Simulation summary

* La2GaSi2Ge (space group P-6m2), on the lattice of La2GaAl2Ge: LDA electronic density of states near the Fermi level (within about 0.2 eV) 0.647 states/eV per atom
* Zr2InN (space group P63/mmc), +0.75% uniaxial strain along [0001]: WC electronic density of states near the Fermi level (within about 0.2 eV) 0.408 states/eV per atom
* TiZn5 (space group Cmmm): LDA electronic density of states near the Fermi level (within about 0.2 eV) 0.454 states/eV per atom
* Ga2Al3PBi4 (space group R3m): TASK electronic density of states near the Fermi level (within about 0.2 eV) 0.019 states/eV per atom
* ordered Sn0.5Ge0.25Si0.25 (space group Pmm2), -1.5% uniaxial strain along [010]: r2SCAN electronic density of states near the Fermi level (within about 0.2 eV) 0.038 states/eV per atom, E_strain 2.065 meV per atom, uniaxial stress (+ tensile, − compressive) -1.507 GPa
* TaRuO4 (space group Cmmm): r2SCAN electronic density of states near the Fermi level (within about 0.2 eV) 0.307 states/eV per atom, spin polarisation near the Fermi level -77.70 %, maximum site-projected spin moment 0.746 μB
* HfZrSi (space group Ima2): LDA electronic density of states near the Fermi level (within about 0.2 eV) 0.463 states/eV per atom
* Ba2ZnIn (space group P4/mmm): vdW-DF2 electronic density of states near the Fermi level (within about 0.2 eV) 0.758 states/eV per atom, avg. Fermi velocity vF 3.692 10⁵ m/s, Drude plasma energy ħω_p averaged over directions 3.140 eV, ab-plane unscreened plasma frequency 2.553 eV, intraband plasma energy for polarisation parallel to the c axis 4.068 eV, product of resistivity and electron mean free path, averaged over directions 27.59 10⁻¹⁶ Ω m²
* CoSi (space group Pnma), +1% uniaxial strain along [010], other dimensions held: r2SCAN electronic density of states near the Fermi level (within about 0.2 eV) 0.497 states/eV per atom
* LaZn2AlGe (space group Imm2): PBEsol+D3(BJ) electronic density of states near the Fermi level (within about 0.2 eV) 0.346 states/eV per atom
* BaAl (space group Pm-3m), on the lattice of BaMg: PBEsol electronic density of states near the Fermi level (within about 0.2 eV) 0.933 states/eV per atom, avg. Fermi velocity vF 4.466 10⁵ m/s
* Ru5Si (space group Cmmm): vdW-DF-cx electronic density of states near the Fermi level (within about 0.2 eV) 1.021 states/eV per atom
* LuAu2In2 (space group I4/mmm): LDA (VWN) (remark: doubtful) electronic density of states near the Fermi level (within about 0.2 eV) 0.441 states/eV per atom
* Sc3Cu4Si2 (space group P-62m): HSE06 electronic density of states near the Fermi level (within about 0.2 eV) 0.365 states/eV per atom
* In4NAs3 (space group Pmm2): HSE03 electronic density of states near the Fermi level (within about 0.2 eV) 0.023 states/eV per atom
* CrIr3 (space group Pm-3m): HSE06 (remark: doubtful) electronic density of states near the Fermi level (within about 0.2 eV) 0.502 states/eV per atom, spin polarisation near the Fermi level 38.28 %, maximum site-projected spin moment 2.990 μB
* AuSn2Sb (space group R-3m), +2% biaxial strain in the (0001) plane: LAK electronic density of states near the Fermi level (within about 0.2 eV) 0.413 states/eV per atom, avg. Fermi velocity vF 9.652 10⁵ m/s, E_strain 3.552 meV per atom, mean in-plane stress (negative in compression) 0.929 GPa
* Ca2CuO3 (space group Immm), -2% biaxial strain in the (100) plane: HSE06 electronic density of states near the Fermi level (within about 0.2 eV) 0.084 states/eV per atom, E_strain 12.18 meV per atom, mean in-plane stress (negative in compression) -8.097 GPa
* VTaP2 (space group Imm2), on the lattice of VMoP2: HSE06 electronic density of states near the Fermi level (within about 0.2 eV) 0.147 states/eV per atom
* ScPtPdZn (space group I-4m2): HISS electronic density of states near the Fermi level (within about 0.2 eV) 0.263 states/eV per atom, avg. Fermi velocity vF 8.055 10⁵ m/s
* La2Al2S (space group R-3m): PBEsol electronic density of states near the Fermi level (within about 0.2 eV) 0.386 states/eV per atom, Hill shear modulus 48.25 GPa, Hill-averaged Young's modulus 118.4 GPa, stiffness matrix element C11 153.3 GPa, stiffness matrix element C12 44.56 GPa, stiffness matrix element C13 46.76 GPa
* Ta2Li (space group P21/m), on the lattice of Ta2Cu: rev-vdW-DF2 electronic density of states near the Fermi level (within about 0.2 eV) 1.044 states/eV per atom
* Zr2Ti3VO2 (space group Imm2), -1.2% uniaxial strain along [010]: r²SCAN+D3(BJ)+SOC electronic density of states near the Fermi level (within about 0.2 eV) 0.578 states/eV per atom, E_strain 1.699 meV per atom, uniaxial stress (+ tensile, − compressive) -3.070 GPa
* SrAgO2 (space group P4/mmm), +1.6% uniaxial strain along [001], other dimensions held: LDA electronic density of states near the Fermi level (within about 0.2 eV) 0.161 states/eV per atom, avg. Fermi velocity vF 8.007 10⁵ m/s, E_strain 1.738 meV per atom, uniaxial stress (+ tensile, − compressive) 2.362 GPa